When the interstitial H2 molecule in InGaZnO4 (amorphous, low density, 5.53 g/cm³) is calculated with DD-PBE0 (remark: a learned potential made the glass; not checked against measurements), the SD of the minimum one-step H2 hopping barrier across sites bordering voids (charge state 0) is 0.28 eV and the standard deviation σ over sites neighbouring voids of the smallest single-jump energy barrier for H2 to form a metal–hydrogen bond and an OH group in the 0 charge state is 0.23 eV.

When an interstitial H2 molecule in amorphous Ga-Zn oxide (Ga:Zn = 1:1) is calculated with HSE (remark: a learned potential made the glass; not checked against measurements), the standard deviation σ over sites neighbouring voids of the smallest single-jump energy barrier for H2 to form a metal–hydrogen bond and an OH group in the 0 charge state is 0.36 eV and the SD of the minimum one-step H2 hopping barrier across sites bordering voids (charge state 0) is 0.43 eV.